Relaxed structures from a DFT study of the aqueous equilibrium [Y(C2HO4)(H2O)6]²⁺ + H2O ⇌ [Y(C2O4)(H2O)7]⁺ + H⁺; ligand, in any protonation state: oxalate

They can include metastable forms and fragments. Learned potentials proposed many of the starting structures.

A dissolved species (2 C, 15 H, 11 O and 1 Y atoms, charge +2, singlet), relaxed in B3LYP-D4 in a continuum of water:
29
pbc="F F F"
Y 0.109 -0.601 -0.461
O -0.572 0.18 1.578
C -0.328 1.225 2.243
O 0.729 1.532 2.812
C -1.493 2.255 2.3
O -1.325 3.243 3.157
O -2.473 2.173 1.586
O 1.933 -1.556 -1.686
O 2.135 -0.085 0.842
O -1.872 0.762 -0.836
O 0.705 -2.513 0.886
O 0.844 1.571 -1.114
O -0.537 -0.699 -2.786
O -1.622 -2.249 -0.521
H -0.452 3.145 3.594
H 2.73 -1.808 -1.193
H 2.247 -1.12 -2.495
H 1.937 0.487 1.613
H 2.886 0.326 0.387
H -2.2 1.184 -0.012
H -2.643 0.346 -1.252
H 1.585 -2.436 1.289
H 0.669 -3.4 0.492
H 1.79 1.767 -1.202
H 0.402 2.021 -1.851
H 0.007 -1.167 -3.44
H -0.843 0.111 -3.224
H -2.429 -2.035 -1.016
H -1.919 -2.658 0.308

A dissolved species (2 C, 17 H, 12 O and 1 Y atoms, charge +2, singlet), relaxed in B3LYP-D4 in a continuum of water:
32
pbc="F F F"
Y 0.626 0.237 0.057
O -3.872 -1.601 1.525
C -3.79 -1.472 0.324
O -4.775 -1.799 -0.498
C -2.529 -0.912 -0.398
O -1.567 -0.592 0.341
O -2.603 -0.836 -1.643
O 1.738 2.39 -0.322
O -0.938 2.01 -0.735
O 1.04 -2.131 -0.268
O -0.043 -0.219 -2.232
O 2.618 0.22 1.461
O -0.05 1.752 1.854
O 2.567 -0.075 -1.454
O 0.343 -1.11 2.148
H 1.187 -2.603 0.567
H 2.525 0.373 -2.314
H 0.391 -0.982 -2.643
H -0.607 -1.249 2.296
H -1.717 1.705 -1.226
H 2.979 -0.638 1.735
H -0.784 2.313 1.553
H 2.697 2.376 -0.465
H -1.01 -0.442 -2.207
H 3.446 0.132 -1.1
H 1.583 3.078 0.344
H -0.516 2.67 -1.308
H -4.482 -1.611 -1.416
H 0.696 -0.768 2.984
H 3.382 0.746 1.177
H 1.808 -2.326 -0.829
H -0.341 1.363 2.693

A dissolved species (2 C, 13 H, 10 O and 1 Y atoms, charge +2, singlet), relaxed in B3LYP-D4 in a continuum of water:
26
pbc="F F F"
Y -0.304 -0.268 -0.156
O 0.888 1.586 -0.931
C 1.692 2.243 -0.207
O 2.367 3.235 -0.491
C 1.815 1.68 1.236
O 1.167 0.697 1.573
O 2.626 2.298 2.05
O 0.605 -0.816 -2.322
O -2.082 0.375 -1.615
O 1.464 -1.816 0.236
O -1.578 1.486 0.889
O -1.349 -2.329 -0.838
O -1.1 -1.248 1.88
H 3.039 3.054 1.577
H 0.11 -1.442 -2.875
H 0.838 -0.072 -2.899
H -2.331 1.313 -1.663
H -2.045 0.062 -2.533
H 1.53 -2.609 -0.319
H 1.658 -2.103 1.143
H -1.261 1.8 1.752
H -2.535 1.357 0.993
H -1.066 -3.141 -0.387
H -2.319 -2.357 -0.846
H -0.932 -2.189 2.041
H -0.896 -0.793 2.713

A dissolved species (2 C, 11 H, 9 O and 1 Y atoms, charge +2, singlet), relaxed in B3LYP-D4 in a continuum of water:
23
pbc="F F F"
Y 0.233 -0.099 -0.333
O -0.574 -0.424 1.92
C -1.188 0.515 2.418
O -1.674 0.468 3.624
C -1.409 1.819 1.6
O -0.9 1.764 0.439
O -2.027 2.736 2.14
O 1.969 1.481 -0.343
O -0.903 0.688 -2.241
O -1.226 -1.926 -0.599
O 1.505 -1.017 -2.126
O 1.76 -1.55 0.726
H -1.242 -2.662 0.034
H 1.823 -1.629 1.691
H 1.506 -1.979 -2.261
H -1.046 0.139 -3.029
H 2.784 1.346 -0.853
H 2.643 -1.74 0.372
H -1.692 1.247 -2.147
H -1.436 -2.305 -1.468
H 1.444 -0.622 -3.011
H 1.773 2.431 -0.38
H -2.123 1.318 3.828

A dissolved species with 12 outer waters (2 C, 37 H, 22 O and 1 Y atoms, charge +2, singlet), relaxed in B3LYP-D4 in a continuum of water:
62
pbc="F F F"
Y 0.098 0.652 -0.422
O 1.326 2.396 -1.513
C 2.131 3.171 -0.917
O 2.78 4.117 -1.368
C 2.299 2.834 0.587
O 1.681 1.904 1.087
O 3.127 3.574 1.274
O 1.039 -0.251 -2.433
O -1.682 0.828 -2.051
O 1.853 -0.778 0.203
O -1.145 2.617 0.147
O -1.176 -1.379 -0.344
O -0.592 0.329 1.898
H 3.515 4.255 0.683
H 0.91 -1.179 -2.742
H 1.042 0.326 -3.224
H -1.63 1.541 -2.747
H -1.81 -0.017 -2.534
H 1.896 -1.718 -0.093
H 2.289 -0.713 1.081
H -1.005 2.904 1.081
H -2.115 2.451 0.062
H -0.855 -2.14 0.205
H -1.48 -1.729 -1.215
H -1.552 0.113 1.904
H -0.159 -0.405 2.409
O -3.185 -0.422 1.326
H -2.67 -0.93 0.659
H -3.733 -1.068 1.796
O -3.717 1.748 -0.351
H -3.216 1.355 -1.097
H -3.725 1.024 0.311
O -1.859 -1.84 -2.923
H -1.034 -2.329 -3.15
H -2.6 -2.391 -3.215
O 2.88 -0.193 2.687
H 3.829 -0.192 2.887
H 2.64 0.735 2.51
O -0.642 2.94 2.841
H -0.58 1.963 2.732
H -1.435 3.085 3.378
O -1.503 2.723 -3.941
H -0.581 2.52 -4.227
H -2.062 2.525 -4.708
O 1.098 1.948 -4.172
H 1.323 2.309 -3.281
H 1.81 2.223 -4.767
O 0.618 -1.669 3.245
H 1.518 -1.279 3.225
H 0.366 -1.771 4.194
O -0.229 -3.33 1.284
H 0.091 -2.816 2.07
H -0.802 -4.033 1.623
O 0.66 -2.881 -3.069
H 1.044 -3.214 -2.22
H 1.171 -3.29 -3.783
O 1.695 -3.398 -0.602
H 1.024 -3.583 0.101
H 2.424 -4.019 -0.456
O -0.111 -1.967 5.872
H -0.493 -2.841 6.055
H -0.797 -1.339 6.149

A dissolved species with 12 outer waters (2 C, 41 H, 24 O and 1 Y atoms, charge +2, singlet), relaxed in B3LYP-D4 in a continuum of water:
68
pbc="F F F"
Y 0.156 0.562 -0.022
O -3.6 -0.303 1.744
C -4.127 -0.18 0.644
O -5.315 -0.662 0.417
C -3.362 0.567 -0.502
O -2.163 0.823 -0.257
O -3.993 0.857 -1.54
O 2.18 2.039 -0.09
O -0.109 2.448 -1.657
O -0.482 -1.777 -0.078
O -0.434 -0.268 -2.391
O 1.751 -0.048 1.751
O -0.293 2.487 1.366
O 2.075 -0.625 -1.021
O -0.905 -0.148 2.084
H -0.764 -2.296 0.717
H 2.193 -0.551 -1.994
H -0.858 -1.139 -2.335
H -1.884 -0.114 1.987
H -0.852 2.327 -2.292
H 1.595 -0.946 2.139
H -0.199 3.38 0.96
H 2.452 2.193 -1.022
H -1.09 0.319 -2.841
H 2.936 -0.372 -0.614
H 1.989 2.92 0.265
H 0.708 2.511 -2.208
H -5.71 -0.521 -0.514
H -0.695 0.387 2.863
H 2.693 -0.048 1.458
H 0.104 -2.368 -0.574
H 0.244 2.482 2.195
O 1.256 1.968 3.558
H 1.569 1.212 3.007
H 2.04 2.514 3.717
O -1.155 -3.345 2.056
H -1.251 -4.28 1.82
H -1.982 -3.104 2.553
O 2.536 -3.229 0.16
H 2.135 -3.075 1.045
H 2.353 -2.402 -0.33
O 4.241 -0.196 0.596
H 4.717 -1.057 0.711
H 4.91 0.504 0.603
O 5.135 -2.746 0.869
H 5.75 -3.065 0.191
H 4.237 -3.041 0.57
O 2.369 2.36 -2.824
H 2.349 1.507 -3.317
H 2.788 3.013 -3.404
O -3.46 -2.628 3.29
H -3.363 -2.392 4.225
H -3.662 -1.784 2.833
O 1.391 -2.6 2.629
H 1.743 -2.918 3.474
H 0.452 -2.904 2.579
O -2.128 1.636 -3.316
H -2.431 1.83 -4.215
H -2.927 1.429 -2.766
O 1.936 -0.174 -3.725
H 2.126 -0.754 -4.477
H 0.983 -0.289 -3.5
O -0.185 4.757 -0.176
H -0.145 4.046 -0.859
H 0.67 5.21 -0.233
O -6.385 -0.366 -1.925
H -7.193 0.17 -1.893
H -5.664 0.253 -2.162
